Simulation summary

When C12H18N2O2 (P21/c) is calculated with r2SCAN+rVV10 shifted to the HSE06 gap, the refractive index at 589 nm (at 39° from a) is 1.61, the refractive index at 589 nm (at 31° from c) is 1.69 and the refractive index at 589 nm (along b) is 1.79.

We ran r2SCAN+U shifted to the HSE06 gap on PbCrVO₅ (C2/c) and found that its refractive index at 589 nm (at 12° from a) is 2.31, its refractive index at 589 nm (at 37° from c) is 2.32 and its refractive index at 589 nm (along b) is 2.40.

When Na₂FeS₂ (Ibam) is calculated with r2SCAN shifted to the HSE06 gap, the refractive index at 589 nm (along a) is 2.20, the refractive index at 589 nm (along b) is 2.12 and the refractive index at 589 nm (along c) is 2.94.

We ran r2SCAN+U shifted to the HSE06 gap on MgFeF5 (C2/c) and found that its refractive index at 589 nm (at 3° from c) is 1.47, its refractive index at 589 nm (nearly perpendicular to the bc plane) is 1.51 and its refractive index at 589 nm (nearly perpendicular to the ac plane) is 1.51.